First-principles data

dissociation of adsorbed O2 into 2 adsorbed O on Ir(111) precovered with 1.9 hexafluoroacetylacetonate per nm², 1.61 nm² cell, hfac: hexafluoroacetylacetonate by rev-vdW-DF2 (remark: this method missed its lab check on clean surfaces' barriers) → energy barrier for the surface reaction from the adsorbed initial state 0.04 eV, reverse barrier referenced to the products adsorbed separately 2.36 eV